[harmonic transition-state theory on RPBE//rev-vdW-DF2] MoO2Br2(a) → MoOBr2(a) + O(a) on the Mo(110) surface with a preadsorbed silicon density of 10.7 atoms/nm², 1.12 nm² cell (remark: the barrier may be far too high, as the path may not begin at the reactant's lowest pose; only an estimate, as no saddle converged; may be too fast, as any rise to the separated fragments isn't counted): log10 of the fraction of gas-phase collisions with the surface that lead to reaction at 300 °C = -7.6
[transition-state theory on r2SCAN+rVV10] clean (0001) facet of Ru, RuO4 adsorbed on a full inhibitor layer of CF3COOH (bound by CF3COOH → C2O2F3* + ½ H2; 6.3 per nm²), 1.57 nm² cell, gas at 10 Pa (remark: not checked against measurements; it binds more strongly between the inhibitors; with estimated vibrations): log10 of the equilibrium site occupancy (fraction of sites) by the intact molecule at 250 °C, neglecting reactions = -9.4